crystal; system; method; remark; result
amorphous InGaZnO4 of low density (4.75 g/cm³); "H atom (neighbours Ga at 1.59 Å (which has 3 O); nearest O at 2.72 and 2.75 Å) at an O vacancy holding one H (charge -1; as H on metal; the missing O was bonded to 2 In, 1 Ga and 1 Zn; nearest metals Ga at 1.7 Å, Zn at 2.6 Å, In at 2.6 Å, In at 3.0 Å and Zn at 3.4 Å)"; LAK on r²SCAN geometries; "such values missed their lab check, which had only other elements; a learned potential made the glass; it may ionize in a larger cell; metals trap two of the electrons, and in HSE06 such forms are almost never as stable as charge +1; includes a lasting rearrangement of the glass"; "quadrupole coupling C_Q of ²H 0.073 MHz; field-gradient asymmetry η 0.07"
gaseous BMe2(O2CH)⁻; doublet, anion of: (formato)dimethylborane; ωB97X-D3(BJ); the ion is at best metastable; "Hirshfeld charge on the B atom 0.11 e; Hirshfeld charge on each methyl ligand -0.21 e; Hirshfeld charge on the formato ligand -0.69 e; Hirshfeld spin population on the B atom 0.02; Hirshfeld spin population on each methyl ligand 0.02; Hirshfeld spin population on the formato ligand 0.95"
Mo((CH3)3CN)2Cl2/purge/CH3CH(CH3)OH/purge sequence for thermal ALD of Mo on Mo(110); doses: 10 Pa for 2 s then 100 Pa for 10 s, with 5 s purges; a mean-field microkinetic model on r²SCAN+rVV10//rev-vdW-DF2 (worse than guessing on published processes); "this model missed its lab check; the model has no sink for the precursor's carbon, so any that stays limits growth; no growth of Mo, with solid C favoured; that may be false, as this functional puts deposition too far uphill"; "net Mo growth per cycle (100 °C) 0.00 atoms/nm²; net Mo growth per cycle (200 °C) 0.00 atoms/nm²; net Mo growth per cycle (300 °C) 0.00 atoms/nm²; net Mo growth per cycle (400 °C) 0.00 atoms/nm²"
gaseous tBuCHO⁺; doublet, cation of: 2,2-dimethylpropanal; ωB97X-D3(BJ); -; "least positive Hirshfeld charge on one CH3 group 0.13 e; most positive Hirshfeld charge on one CH3 group 0.15 e; Hirshfeld charge on the C atom that bears no H 0.07 e; Hirshfeld charge on the CH group 0.45 e; Hirshfeld charge on the O atom 0.04 e; lowest Hirshfeld spin population on one CH3 group 0.03"
W (110), bare; "reaction HfCpCl3 → Hf(C5H5)Cl2* + Cl* (HfCpCl3 = trichloro(cyclopentadienyl)hafnium) at a full inhibitor layer of aniline (bound by aniline → C6H6N* + ½ H2; 2.0 per nm²), cell footprint 1.48 nm²"; rev-vdW-DF2//r²SCAN+rVV10; "not checked against measurements; from a constrained structure, not a true saddle"; transition-state energy (relative to the separated reactants) -0.88 eV
clean NiSi(010) (Pnma setting, b the shortest axis); intact adsorbed CO, coverage = 0.89/nm2; r²SCAN on r²SCAN+rVV10 geometries; "the thin slab distorts; the surface is metastable, as it has a lower form"; work function with the adsorbate 4.82 eV
gas-phase dissociative ionization e⁻ + C2HF3 → CF2=CH + F⁺ + 2 e⁻; parent molecule: trifluoroethylene; PBE0-D3(BJ)//ωB97X-D3(BJ); -; thermochemical threshold energy at 0 K 22.50 eV
SiGe (F-43m) with Al on 3.7% of the Si sites (8.7×10²⁰ cm⁻³); ordered alloy, periodic array of neutral dopants, at the undoped r2SCAN lattice, no spin-orbit coupling; TASK on r²SCAN geometries; the same calculation in HSE06 missed its lab check; "optical effective mass of the holes 0.308 m_e; unscreened plasma energy 1.97 eV"
NH2/NH-terminated β-Si3N4(0001) (6.0 NH2 nm⁻², 6.0 NH nm⁻²); band of the less bonded N-H stretch of hydrogen-bonded NH2 bonded to Mo and Si (one mode per cell) at the reacting site after the step Mo(CO)6 → Mo(CO)5* + CO, cell covering 1.5 square nanometres; rev-vdW-DF2; "such values missed their lab check in r2SCAN+rVV10; the product may have lower forms"; harmonic wavenumber 3326 cm-1
the gas-phase dissociative electron attachment e⁻ + YCl2(NHMe) → YCl2⁻ + NHMe; -; CCSD(T)//ωB97X-D3(BJ); not checked against measurements; thermochemical threshold energy at 0 K 2.43 eV
the aqueous cleavage of the Ge-Te bond of GeH2(OH)-TeGeH3 (a cluster model of GeTe) by acid hydrolysis with H3O⁺; 3 further explicit waters, etchant at 1 mol/L, direct path with no adduct; LC-ωPBE-D3(BJ)/SMD//B3LYP-D4; "this method missed its lab check; probably too high, as the hydronium must stay beside the bond"; "Gibbs energy of the reactant complex relative to the separated reactants (25 °C) 21.7 kJ/mol; Gibbs energy of the first transition state relative to the separated reactants (3 H transfers, 25 °C) 103.1 kJ/mol; Gibbs energy of the intermediate relative to the separated reactants (with the bond whole, 25 °C) 91.9 kJ/mol; Gibbs energy of the second transition state relative to the separated reactants (Ge-O forms and Ge-Te breaks, 25 °C) 101.0 kJ/mol; Gibbs energy of the product complex relative to the separated reactants (25 °C) 53.9 kJ/mol"
aqueous scission of the gallium–oxygen bond in Ga(OH)F(H2O)-OGa(OH)2(H2O) (a molecular model for Ga2O3) by HF in the presence of H3O⁺; 3 additional explicit water molecules, 1 M preassociated etchant, incoming ligand binds to the metal first; PBE0-D3(BJ)/SMD//B3LYP-D4; "this method missed its lab check; the change with temperature is unreliable; the metal has fewer neighbors than in many solids, so may react far more easily than its film; the metal may hold too few waters; ωB97M-V's barriers on metals are below measured ones; forms with a further bridge, which can be much lower, were left out"; log10 of the Eyring rate per bond in s⁻¹ (80 °C, 1 mol/L of preassociated etchant) 6.9